When monoclinic MgMnO2 in Cm is calculated with PBE (remark: not the ground state), the mean distance from the O site to its 6 nearest neighbours is 2.245 Å.